Q: What does r2SCAN meta-GGA give for YbNbP2O8 (C2/m)?
A: The unsigned on-site spin magnetic moment (Yb, w/ SOC) is 0.30 μ_B, the unsigned on-site spin magnetic moment (Nb, w/ SOC) is 0.67 μ_B and the total spin magnetic moment with spin-orbit coupling is 1.11 μB per formula unit.

Task: estimate the r2SCAN meta-GGA result for WMn2Ge (I4/mmm).
Answer: unsigned on-site spin magnetic moment (Mn, w/ SOC) 3.33 μ_B

Q: What does r2SCAN meta-GGA give for La2Pu2O7 (Fd-3m)?
A: The unsigned on-site spin magnetic moment (Pu, w/ SOC) is 3.40 μ_B and the total spin magnetic moment with spin-orbit coupling is 7.68 μB per formula unit.

Task: estimate the r2SCAN meta-GGA result for NpP2ClO8 (C2/m).
Answer: unsigned on-site spin magnetic moment (Np, w/ SOC) 1.68 μ_B

Task: estimate the r2SCAN+U result for KUPuCl6 (P-31c).
Answer: unsigned on-site spin magnetic moment (U, w/ SOC) 2.65 μ_B, unsigned on-site spin magnetic moment (Pu, w/ SOC) 5.27 μ_B and total spin magnetic moment with spin-orbit coupling 8.76 μB per formula unit

Q: What does r2SCAN+U give for PtCoSr2O6 (P-1)?
A: The unsigned on-site spin magnetic moment (Co, w/ SOC) is 2.92 μ_B, the unsigned on-site spin magnetic moment (Pt, w/ SOC) is 0.34 μ_B, the unsigned on-site spin magnetic moment (O, w/ SOC) is 0.18 μ_B and the total spin magnetic moment with spin-orbit coupling is 4.70 μB per formula unit.

Q: What does r2SCAN+rVV10 give for PuRb5O4 (P-1)?
A: The unsigned on-site spin magnetic moment (Pu, w/ SOC) is 3.29 μ_B.

Q: What does r2SCAN meta-GGA give for TaSc2Ge2 (P4/mbm)?
A: The unsigned on-site spin magnetic moment (Ta, w/ SOC) is 0.56 μ_B.

Task: estimate the r2SCAN meta-GGA result for SnZn2Rh4Fe (P4/mmm).
Answer: unsigned on-site spin magnetic moment (Fe, w/ SOC) 3.48 μ_B, unsigned on-site spin magnetic moment (Rh, w/ SOC) 0.33 μ_B and total spin magnetic moment with spin-orbit coupling 4.59 μB per formula unit

Task: estimate the r2SCAN meta-GGA result for Tl2Cu3Se6O18 (P-1).
Answer: unsigned on-site spin magnetic moment (Cu, w/ SOC) 0.66 μ_B

Q: What does r2SCAN meta-GGA give for Pt3Fe5 (C2/m)?
A: The unsigned on-site spin magnetic moment (Fe, w/ SOC) is 3.17 μ_B, the unsigned on-site spin magnetic moment (Pt, w/ SOC) is 0.40 μ_B and the total spin magnetic moment with spin-orbit coupling is 16.42 μB per formula unit.

Task: estimate the r2SCAN+U+rVV10 result for FrVCl3 (P63/mmc).
Answer: unsigned on-site spin magnetic moment (V, w/ SOC) 2.44 μ_B

Task: estimate the r2SCAN+rVV10 result for PaLa3Rb3Se8 (R-3m).
Answer: unsigned on-site spin magnetic moment (Pa, w/ SOC) 0.88 μ_B

Q: What does r2SCAN meta-GGA give for PdCo2Ta (P4/mmm)?
A: The unsigned on-site spin magnetic moment (Ta, w/ SOC) is 0.29 μ_B, the unsigned on-site spin magnetic moment (Co, w/ SOC) is 0.78 μ_B and the total spin magnetic moment with spin-orbit coupling is 0.91 μB per formula unit.

Q: What does r2SCAN+rVV10 give for Rb3La2NpSe6 (C2/m)?
A: The unsigned on-site spin magnetic moment (Np, w/ SOC) is 3.62 μ_B and the total spin magnetic moment with spin-orbit coupling is 3.88 μB per formula unit.

Task: estimate the r2SCAN+U result for FeZn2TeO6 (P1).
Answer: unsigned on-site spin magnetic moment (Fe, w/ SOC) 3.42 μ_B

Task: estimate the r2SCAN meta-GGA result for EuMgPb2 (P4/mmm).
Answer: unsigned on-site spin magnetic moment (Eu, w/ SOC) 6.86 μ_B

Task: estimate the r2SCAN meta-GGA result for In5CuPu (P4/mmm).
Answer: unsigned on-site spin magnetic moment (Pu, w/ SOC) 5.08 μ_B

Q: What does r2SCAN+rVV10 give for TlUSe2F (P21/m)?
A: The unsigned on-site spin magnetic moment (U, w/ SOC) is 1.48 μ_B and the total spin magnetic moment with spin-orbit coupling is 1.88 μB per formula unit.

Task: estimate the r2SCAN meta-GGA result for RhCo2Hf3 (P4/mmm).
Answer: unsigned on-site spin magnetic moment (Co, w/ SOC) 1.52 μ_B, unsigned on-site spin magnetic moment (Rh, w/ SOC) 0.27 μ_B and total spin magnetic moment with spin-orbit coupling 2.65 μB per formula unit

Q: What does r2SCAN meta-GGA give for Co2Pt (I4/mmm)?
A: The unsigned on-site spin magnetic moment (Co, w/ SOC) is 2.05 μ_B, the unsigned on-site spin magnetic moment (Pt, w/ SOC) is 0.32 μ_B and the total spin magnetic moment with spin-orbit coupling is 4.17 μB per formula unit.

Q: What does r2SCAN meta-GGA give for Heusler InAu2U?
A: The unsigned on-site spin magnetic moment (U, w/ SOC) is 2.29 μ_B.

Task: estimate the r2SCAN meta-GGA result for CuTiSnS4 (Imma).
Answer: unsigned on-site spin magnetic moment (Ti, w/ SOC) 0.38 μ_B

Q: What does r2SCAN+rVV10 give for Pu3KCs4Cl12 (Im-3m)?
A: The unsigned on-site spin magnetic moment (Pu, w/ SOC) is 4.99 μ_B and the total spin magnetic moment with spin-orbit coupling is 16.59 μB per formula unit.

Task: estimate the r2SCAN meta-GGA result for Mn(IO3)2 (manganese(II) iodate) (P21).
Answer: unsigned on-site spin magnetic moment (Mn, w/ SOC) 4.14 μ_B

Task: estimate the r2SCAN meta-GGA result for Ni2FeW (I-4m2).
Answer: unsigned on-site spin magnetic moment (W, w/ SOC) 0.47 μ_B, unsigned on-site spin magnetic moment (Fe, w/ SOC) 1.98 μ_B and total spin magnetic moment with spin-orbit coupling 1.16 μB per formula unit

Q: What does r2SCAN+U give for PbCu2(SeO3)3 (P-1)?
A: The unsigned on-site spin magnetic moment (Cu, w/ SOC) is 0.71 μ_B.

Q: What does r2SCAN+rVV10 give for Bi3Sc4 (I-43d)?
A: The unsigned on-site spin magnetic moment (Sc, w/ SOC) is 0.53 μ_B and the total spin magnetic moment with spin-orbit coupling is 3.07 μB per formula unit.

Task: estimate the r2SCAN+rVV10 result for Pu2NiRbSe4 (Cmcm).
Answer: unsigned on-site spin magnetic moment (Ni, w/ SOC) 0.85 μ_B and unsigned on-site spin magnetic moment (Pu, w/ SOC) 4.63 μ_B

Q: What does r2SCAN meta-GGA give for Fe4WSc (F-43m)?
A: The unsigned on-site spin magnetic moment (Sc, w/ SOC) is 0.33 μ_B, the unsigned on-site spin magnetic moment (W, w/ SOC) is 0.69 μ_B, the unsigned on-site spin magnetic moment (Fe, w/ SOC) is 2.44 μ_B and the total spin magnetic moment with spin-orbit coupling is 7.95 μB per formula unit.

Task: estimate the r2SCAN meta-GGA result for Ca3Ce2PuN6 (C2/m).
Answer: unsigned on-site spin magnetic moment (Pu, w/ SOC) 3.39 μ_B and total spin magnetic moment with spin-orbit coupling 3.82 μB per formula unit

Q: What does r2SCAN+rVV10 give for NpCeKS4 (Imma)?
A: The unsigned on-site spin magnetic moment (Ce, w/ SOC) is 0.88 μ_B, the unsigned on-site spin magnetic moment (Np, w/ SOC) is 2.88 μ_B and the total spin magnetic moment with spin-orbit coupling is 3.86 μB per formula unit.